Computed values

Formula; Case; Functional; Remark; Initial-state energy on the reaction path, measured from the bare neutral site and isolated H2O [eV]
O vacancy near the interface of SiO2 on a Si0.5Ge0.5(001) layer strained to the Si lattice; 0.9 Å into the Si0.5Ge0.5 from interface 1, total charge 0, reaction: Si-Si + H2O → Si-OH + H-Si; HISS; "one path at one site in one model; the bonds that change differ from those named; the reactants have a lower arrangement; not checked against measurements"; 0.08